Simulation summary

crystal; space group; functional; result
PdPt14Ru; P4/mmm, No. 123; r²SCAN; "distance between the nearest ruthenium and platinum atoms 2.75 Å; Pt–Pt nearest-neighbor distance 2.76 Å; distance between the nearest palladium and platinum atoms 2.77 Å"
AgBa8Rh3; R-3m, No. 166; r2SCAN+rVV10; "shear modulus G 6.1 GPa; Young's modulus E 15.7 GPa; Poisson's coefficient ν 0.29; ρ 4.91 g/cm³; hydrostatic bulk modulus 10.6 GPa; elastic anisotropy (universal index) 1.6"
ordered AgTe0.5S0.5; P21, No. 4; r2SCAN shifted to the HSE06 gap; "computed absorption onset energy minus bandgap 0.45 eV; energy at which direct absorption first reaches 10 per micrometre 1.92 eV; α at 589 nm (direct transitions only) 18 per μm; photovoltaic efficiency limit of a 0.5 μm film from direct optical transitions 19.9 %"
BrLuSe; Pmmn, No. 59; HSE; "computed minimum direct energy gap 3.12 eV; computed E_g (with SOC) 3.02 eV"
AgCuMg2; P4/mmm, No. 123; r²SCAN; "distance between the nearest magnesium and silver atoms 2.79 Å; distance between the nearest magnesium and copper atoms 2.79 Å"
BaIn4MgPd2; Amm2, No. 38; r²SCAN; "distance between the nearest palladium and indium atoms 2.74 Å; distance between the nearest magnesium and palladium atoms 2.76 Å; distance between the nearest barium and palladium atoms 2.90 Å"
PuHCl4; P-1; r2SCAN+rVV10; computed band-gap energy 0.92 eV
MgPt6V; P4/mmm, No. 123; r2SCAN + SOC; "magneto-crystalline anisotropy energy density K_MCA 1.97 MJ/m³; magnetic anisotropy ΔE 1.5 meV per magnetic atom"